First-principles data

- tetragonal MgCdHg2Se4 in #121, -0.8% [100] uniaxial strain: DFT-PBEsol (remark: without LO-TO splitting) highest-frequency Γ mode without LO–TO splitting 271 cm^-1
- Hg3Al3Sb3SO2 in Cm: DFT-r2SCAN E_f -0.55 eV per atom
- rhombohedral In3Ga4P4As3 in #160: DFT-HSE06 theoretical E_g 0.77 eV
- orthorhombic GaAl3Sb3As in #25, (100) in-plane biaxial strain of +1.5%: PBE0-1/3 theoretical E_g 2.26 eV